Within r2SCAN+rVV10, Si-Ba-Al-O-N glass (cation ratio Si:Ba:Al = 86:9:5, N/(N+O) = 0.65) (remark: a learned potential made the glass) is found to have a density of 3.212 g/cm³, a tensile modulus of 157 GPa, an average cation coordination of 4.38, an average nearest-neighbor bond length of 1.921 Å and a formation energy of -1.71 eV atom⁻¹.
SnZnHfInOx glass (Sn:Zn:Hf:In = 38:25:19:18) was studied in r2SCAN+rVV10 (remark: a learned potential made the glass), where its density equals 7.096 g/cm³, its tensile modulus equals 122 GPa, its average cation coordination equals 5.61, its average nearest-neighbor bond length equals 2.084 Å and its formation energy equals -2.14 eV atom⁻¹.
glassy W–Nb–Mg (68 at.% W, 22 at.% Nb and 10 at.% Mg) was studied in r2SCAN (remark: a learned potential made the glass), where its density equals 14.22 g/cm³, its average coordination number equals 12.8, its average nearest-neighbor bond length equals 2.924 Å and its formation energy equals 0.403 eV atom⁻¹.
Within r2SCAN+rVV10, aluminum hafnium oxide glass (Hf/(Al+Hf) = 0.23) (remark: a learned potential made the glass) is found to have a density of 5.025 g/cm³, a tensile modulus of 153 GPa, an average cation coordination of 5.00, an average nearest-neighbor bond length of 1.899 Å and a formation energy of -3.35 eV atom⁻¹.
amorphous Si80B20 oxynitride with 60% N was studied in r2SCAN+rVV10 (remark: a learned potential made the glass), where its density equals 2.672 g/cm³, its tensile modulus equals 163 GPa, its average cation coordination equals 3.80, its average nearest-neighbor bond length equals 1.660 Å and its formation energy equals -1.67 eV atom⁻¹.
Within r2SCAN+rVV10, W-doped In2O3 glass (19 cation % W) (remark: a learned potential made the glass) is found to have a density of 6.956 g/cm³, a tensile modulus of 91.2 GPa, an average cation coordination of 5.66, an average nearest-neighbor bond length of 2.107 Å and a formation energy of -1.91 eV atom⁻¹.
Within a learned potential, amorphous Sr50Al28Si22 oxide is found to have a density of 3.670 g/cm³, a total atomic number density of 65.78 atoms/nm³ and a mean coordination of the cations of 5.40.
SiPTiBOx glass (Si:P:Ti:B = 50:28:15:7) was studied in r2SCAN+rVV10 (remark: a learned potential made the glass), where its density equals 2.487 g/cm³, its tensile modulus equals 62.8 GPa, its average cation coordination equals 4.10, its average nearest-neighbor bond length equals 1.634 Å and its formation energy equals -2.77 eV atom⁻¹.